Within r2SCAN + spin-orbit coupling, Na2Fe(SO4)F3 [P21/m] is found to have a MCA constant of 0.031 MJ/m³ and a magnetocrystalline anisotropy (MCA) of 0.026 meV per magnetic atom.
Within r2SCAN+U, Ca2CoRuO6 [P-1] is found to have a mean Bader effective charge QB of Ca of 1.62 e, a mean Bader effective charge QB of Co of 1.76 e, a mean Bader effective charge QB of Ru of 2.12 e and a mean Bader effective charge QB of O of -1.18 e.
Within r2SCAN meta-GGA, the 197Au Mössbauer spectrum of HfCu2Au2 [R-3m] is found to have an Au quadrupole splitting of 0.48 mm/s, a main component Vzz of the EFG tensor at Au of 4.56 ×10²¹ V/m² and an EFG asymmetry parameter η at the Au site of 0.00.
The 197Au Mössbauer spectrum of GaAuLa2Se5 [Cmc2_1] was studied in r2SCAN+rVV10, where its Au quadrupole splitting equals 4.12 mm/s, its main component Vzz of the EFG tensor at Au equals 38.4 ×10²¹ V/m² and its EFG asymmetry parameter η at the Au site equals 0.26.
Within r2SCAN meta-GGA, IrRh5Ti2 [Amm2] is found to have a main component Vzz of the EFG tensor at Ir of -5.32 ×10²¹ V/m², an EFG asymmetry parameter η at the Ir site of 0.24, an Ir quadrupolar coupling magnitude of 105 MHz and a highest NQR transition frequency for Ir of 53.0 MHz.
YCu7O12 [Im-3] (at 300 K) was studied in r2SCAN meta-GGA, where its frequency below which phonons contribute 50% of κL in 100 nm grains equals 96 cm⁻¹ and its frequency below which phonons contribute 90% of κL in 100 nm grains equals 276 cm⁻¹.
Nb_Hf in TiHfO4 [P-1] was studied in r2SCAN with HSE06 band edges, where its ε(+/0) − Ev equals 3.94 eV, its Ec − ε(+/0) equals 0.98 eV and its Ec − ε(0/-) equals 0.69 eV.
TiPb3O5 [P2_1] was studied in r2SCAN meta-GGA, where its root-mean-square displacement of Pb along one axis at 0 K equals 0.037 Å, its root-mean-square displacement of Ti along one axis at 0 K equals 0.041 Å and its root-mean-square displacement of O along one axis at 0 K equals 0.066 Å.
Within r2SCAN meta-GGA, BaSrAu2In2 [P-3m1] is found to have a main component Vzz of the EFG tensor at Au of 29.2 ×10²¹ V/m² and an EFG asymmetry parameter η at the Au site of 0.00.
ZnLaCsTe3 [Cmcm] was studied in HSE06 + spin-orbit coupling, where its S_undoped(900 K) with DOS scattering equals -358 μV/K.
Free holes in CuBaSb [P6_3/mmc] was studied in r2SCAN + spin-orbit coupling (remark: The undoped crystal's own electrons and holes change the coefficient by 10 μV/K or more up to 10²⁰ per cm³ at 300 K, up to 10²⁰ at 600 K and up to 10²⁰ at 900 K, and the second set's often at heavier doping and lower temperature too. Those values, of which some even have their sign reversed, hang on the overlap, and on giving electrons and holes the same relaxation time. r2SCAN can close a real gap. HSE06 gives these bands no gap), where its absolute Seebeck coefficient S(T = 900 K) at doping level N = 1e+18 cm⁻³ equals 3 μV/K.
Within r2SCAN meta-GGA, Sr4NiAu [C2/c] is found to have a main component Vzz of the EFG tensor at Au of 8.34 ×10²¹ V/m² and an EFG asymmetry parameter η at the Au site of 0.12.
H_i in SnCaSr [Pnma] was studied in DD-RSH-CAM (remark: further charges may be stable), where its ε(+/-) − Ev equals 0.07 eV and its Ec − ε(+/-) equals 0.54 eV.
Al2ZnPt2NiZr3 [Amm2] was studied in r2SCAN meta-GGA, where its main component Vzz of the EFG tensor at Pt equals 40.2 ×10²¹ V/m² and its EFG asymmetry parameter η at the Pt site equals 0.07.
Zn12Pt7 [Pbam] was studied in r2SCAN meta-GGA, where its light transmittance τv of a 10 nm layer equals 35 %.
BaPdAuIn [R3m] was studied in r2SCAN meta-GGA, where its main component Vzz of the EFG tensor at Au equals 29.4 ×10²¹ V/m², its EFG asymmetry parameter η at the Au site equals 0.00, its Au quadrupolar coupling magnitude equals 388 MHz and its highest NQR transition frequency for Au equals 194 MHz.